Q: What does r2SCAN+rVV10 give for a free-standing (001) film of 6 cation layers cut from polar orthorhombic (Pca21) ZrO2 (polar axis c, 1×2 cell, with 2 × (OH⁻ added on the positive face and H⁺ added on the negative face), doped with 1 La for Zr and 1 F for O per 53 Å² cell, dopants in the middle layers) (remark: not checked against measurements)?
A: The shortest La–F distance is 3.20 Å and the average bond vector change in regions remote from the dopants is 0.13 Å.

Task: estimate the r2SCAN+rVV10 result for an m-Hf0.5Zr0.5O2 (001) slab in vacuum (P21/c, 6 cation layers) (Hf and Zr in alternate planes, 2×1 cell, bare, doped with 1 La for Hf and 1 F for O per 53 Å² cell, dopants in the second cation layer at the face with the lower vacuum level before doping) (remark: not checked against measurements).
Answer: shortest La–F distance 2.38 Å and average bond vector change in regions remote from the dopants 0.04 Å